First-principles data

Crystal & Symmetry & System & Theory & Result \\
\hline
MgAl2SiO6 & R3 & - & PBEsol & m$_e$* 0.38 m_e \\
Ga$_3$AlNAs$_3$ & Pmm2 & - & HSEsol & theoretical energy band gap 0.6 eV \\
FeNi3S4 & P-43m & - & LDA & magnetic moment per atom 0.1 μ_B/atom \\
disilver carbonate & P2$_1$/m & under uniaxial strain of +1.5% in the [100] direction & r2SCAN & E$_{strained}$ − E$_{unstrained}$ 0.157 meV/atom; longitudinal stress in uniaxial tension (+) or compression (−) 0.496 GPa \\
D022 NbPd3 & I4/mmm & +3% biaxial strain in the (110) plane, other dimensions held & PBEsol & density of states within about 0.2 eV of the Fermi energy 0.501 states/eV per atom; average band velocity magnitude at E$_F$ 4.352 10⁵ m/s; E$_{strained}$ − E$_{unstrained}$ 39.40 meV/atom; mean in-plane normal stress in the tension-positive convention 13.41 GPa \\
Al$_2$B$_2$P$_3$As & P3m1 & - & PET-OMAD-S (machine-learned potential) & E$_f$ -0.2 eV/atom \\
Mg$_4$Zn$_3$O$_7$ & R$\bar{3}$m & - & r2SCAN & unit cell dimension a 2.993 Å; cell parameter along the c axis 51.26 Å; ρ 5.076 g/cm^3; mean nearest-neighbour (NN) spacing 2.106 Å; shortest O nearest-neighbour distance 2.093 Å; maximum distance from O to its first-shell neighbors 2.139 Å \\
Ba$_5$SrTi$_4$O$_{14}$ & Amm2 & under uniaxial strain of +0.5% in the [001] direction & HSE06 & theoretical energy band gap 3.4 eV \\